Computed values

Formula, Case, Theory, Quadrupole coupling eQVzz/h of ⁷⁵As [MHz], Net spin on the atom (in its Voronoi cell) [electrons]
zinc blende gallium(III) arsenide, "Ir_i defect, charge +2, spin 1/2, about Cs symmetry, nucleus: As with 1 Ir at 2.42 Å and 3 Ga at 2.47 to 2.51 Å, 2.42 Å from the atom with the most spin, mean of 2 alike", r²SCAN on HSE06 geometries, 55.9, 0.044